| formula | symmetry | system | method | remark | vacuum work function [eV] |
|---|---|---|---|---|---|
| ZrNi₄P₂ (0 0 1) | P4₂/mnm | 8.9 Å thick film | r2SCAN | - | 4.5 |
| Ca₃AgIn₂ (1 1 0) | P4/mmm | 7.8 Å thick film | HSE06 | - | 3.3 |
| LaSb | P4/mmm | (110) surface, 8.8 Å film | r2SCAN+rVV10 | - | 3.5 |
| Au2Ag3Cu2 | Cmmm | (110) surface, 12.0 Å film | SOGGA | - | 4.5 |
| CaZn₂AlSi (0 1 0) | Imm2 | 12.3 Å thick film | r2SCAN+D3(BJ) | - | 3.8 |
| Au₃Sn₂Sb (1 1 0) | C2/c | 13.1 Å thick film | MS-B86bl | - | 4.3 |
| ScRhAs (10-10) | P-62m | 17.0 Å thick film | r2SCAN | - | 3.5 |
| Sr₄Mg₃ (1 1 0) | I4/mmm | 8.6 Å thick film | r2SCAN+D3(BJ)-ATM+SOC | - | 2.7 |
| Pt3Cu | R-3m | (10-10) surface, 3.9 Å film | PBEsol | - | 5.6 |
| Mg3Pd2In | P4/mmm | (110) surface, 6.6 Å film | vdW-DF3-opt1 | - | 4.1 |
| IrIn₃ (1 1 0) | Pnma | 8.3 Å thick film | r2SCAN+SOC | - | 4.1 |
| CaPtAl2 | R3m | (11-20) surface, 8.6 Å film | PBEsol | - | 3.9 |
| MgScRhPd (1 1 0) | F-43m | 4.5 Å thick film | r2SCAN | doubtful | 3.9 |
| Hf3Cu | P4/mmm | (110) surface, 6.6 Å film | r2SCAN | - | 3.9 |
| Zr₂MoCu | - | (110)-oriented film, roughly 7 Å in thickness, outermost Cu sites occupied by Ni | PBEsol | - | 4.2 |
| BaLaAu₄ | - | (11-20)-oriented film, thickness ≈ 7 Å, indices referred to the ordered cell, Ag substituted for the outermost Au | HSE06 | - | 3.2 |